First-principles data

Task: estimate the CCSD(T)//ωB97X-D3(BJ) result for Br-atom loss on electron ionization of gaseous SnClBr3 (products: SnClBr2⁺ + Br + 2 e⁻) (remark: not checked against measurements).
Answer: thermochemical threshold energy at 0 K 11.34 eV

Q: What does ωB97M-V//ωB97X-D3(BJ) give for NbO2⁻ formation by electron attachment to gas-phase NbO2Br with loss of a neutral bromine atom (remark: not checked against measurements; spin-contaminated)?
A: The thermochemical threshold energy at 0 K is 2.31 eV.